DFT results

When [Ni(C2H2N3)(C2H3N3)(H2O)4]+ in water (octahedral, triplet, ligand bound by 2 ring N, protonated at ring N; ligand, in any protonation state: 1,2,4-triazole) is calculated with B3LYP-D4/C-PCM with 12 explicit outer waters, the mean nickel–ring nitrogen bond length is 2.065 Å, the ⟨r(Ni–OH2)⟩ is 2.136 Å, the number of hydrogen bonds donated to outer-sphere water molecules is 7 and the hydrogen-bond number N_HB (donor: outer waters, acceptor: solute) is 7.